Simulation summary

ωB97X-D3(BJ) run on gaseous Mo(O2CH), name: (formato)molybdenum finished: Hirshfeld charge on the Mo atom = 0.38 e, Hirshfeld charge on the formato ligand = -0.38 e, Hirshfeld spin population on the Mo atom = 4.83, Hirshfeld spin population on the formato ligand = 0.17